Simulation summary

Ba₃Cl₂Dy₂O₅ in No. 139; r2SCAN; energy of formation -3.34 eV/atom
strontium cobalt niobium oxide Sr₃CoNbO₇ in No. 8; r²SCAN+U; energy of formation -2.81 eV/atom
LaTbOs2P2O2 in P4mm; r2SCAN; energy of formation -2.08 eV/atom
C₁₈H₁₄AuCl₂PS in No. 2; r²SCAN+rVV10; energy of formation -0.03 eV/atom
rubidium lithium plutonium oxide RbLiPuO₃ in No. 11; r2SCAN; energy of formation -2.62 eV/atom
calcium titanium oxide CaTi₂O₄ in No. 88; r²SCAN+U; energy of formation -3.21 eV/atom
V₂MnRh₃ intermetallic in No. 65; r2SCAN; energy of formation -0.44 eV/atom
magnesium nickel rhodium boride MgNi₂RhB in No. 123; r2SCAN; energy of formation -0.36 eV/atom
bismuth indium tin telluride BiIn₂SnTe₄ in No. 10; r²SCAN+rVV10; energy of formation -0.30 eV/atom
calcium zinc germanide CaZnGe in No. 194; r2SCAN; energy of formation -0.60 eV/atom
CuNbO₈P₂ in No. 11; r2SCAN; energy of formation -2.23 eV/atom
TlGeAsO4 in P21/m; r²SCAN+rVV10; energy of formation -1.39 eV/atom
rubidium gallium aluminum bromide RbGaAl₂Br₈ in No. 148; r²SCAN+rVV10; energy of formation -1.30 eV/atom
lithium cobalt ruthenium oxide Li₄CoRuO₆ in No. 5; r²SCAN+U; energy of formation -1.81 eV/atom
antifluorite potassium hexachlororhenate in No. 225; r²SCAN+rVV10; energy of formation -1.63 eV/atom; vs measured: formation enthalpy -1310.4 kJ/mol (298 K)
VNiIr₂ intermetallic in No. 166; r2SCAN; energy of formation -0.43 eV/atom